alpha-Al2O3 [R-3c], defect pair of a carbon dopant on an oxygen site and a carbon dopant on an oxygen site, charge +1, spin 1/2, about C1 symmetry, nucleus: C with 1 C at 1.32 Å and 3 Al at 2.04 to 2.10 Å, part of the defect, 1.32 Å from the atom with the most spin by DFT-HSE06 -> A(¹³C) principal value (smallest in magnitude) -34.5 MHz, A(¹³C) principal value (second largest in magnitude) -39.8 MHz, A(¹³C) principal value (largest in magnitude) 53.6 MHz, core spin-polarisation contribution to the ¹³C Fermi contact term -31.1 MHz
3C-SiC [F-43m], Co on Si's site, 3C polytype, charge 0, spin 1/2, about Cs symmetry, nucleus: C with 3 Si at 1.87 to 1.90 Å and 1 Co at 1.93 Å, 1.93 Å from the atom with the most spin, mean of 2 alike by DFT-HSE06 -> A(¹³C) principal value (smallest in magnitude) -23.9 MHz, A(¹³C) principal value (second largest in magnitude) -31.6 MHz, A(¹³C) principal value (largest in magnitude) -73.4 MHz, core spin-polarisation contribution to the ¹³C Fermi contact term 19.4 MHz
C [Fd-3m], defect pair of a carbon vacancy and substitutional tin, charge 0, spin 1, about D3d symmetry, nucleus: C with 4 C at 1.54 to 1.55 Å, 2.41 Å from the atom with the most spin, mean of 6 alike by DFT-HSE06 -> A(¹³C) principal value (smallest in magnitude) 5.15 MHz, A(¹³C) principal value (second largest in magnitude) 5.16 MHz, A(¹³C) principal value (largest in magnitude) 8.88 MHz, core spin-polarisation contribution to the ¹³C Fermi contact term -1.17 MHz
monoclinic HfO2, defect pair of a titanium dopant on a hafnium site and a carbon dopant on an oxygen site, charge +1, spin 1/2, on the O site with 3 Hf at a mean 2.08 Å, about C1 symmetry, nucleus: C with 1 O at 1.39 Å, 1 Ti at 1.96 Å and 2 Hf at 2.36 to 2.68 Å, part of the defect and with the most spin by DFT-HSE06 (remark: this charge is never the stable one) -> A(¹³C) principal value (smallest in magnitude) 3.29 MHz, A(¹³C) principal value (second largest in magnitude) 13.9 MHz, A(¹³C) principal value (largest in magnitude) 173 MHz, core spin-polarisation contribution to the ¹³C Fermi contact term -65.5 MHz